Calculated properties

formula  symmetry  theory  remark  energy of mixing ΔE_mix (reference states: PdSnSe3 and PdSnS3, both in space group C2/m) [meV atom⁻¹]
PdS2SeSn  C2/m  HSE06  doubtful: it includes the strain energy of another functional's geometry  -5.537